hydroxylated (101) face of α-cristobalite SiO2 with 4.9 OH nm⁻² present as single silanols, band of the rock of CH3 bonded to N (mixed with the antisymmetric deformation of CH3 bonded to N; the highest in wavenumber of 5 such; one mode per cell) at the reacting site after the step O-H* + SiMe2(NMe2)2 → O-SiMe(NMe2)2* + CH4, cell area 1.6 nm² by r2SCAN+rVV10 (remark: the product may have lower forms) → contribution of the assigned motion to the band 49 %